First-principles data

According to ωB97X-D3(BJ), gaseous dioxane (name: 1,4-dioxane) has a Hirshfeld group charge of each CH2 of 0.09 e and a net charge on each O atom from Hirshfeld population analysis of -0.19 e.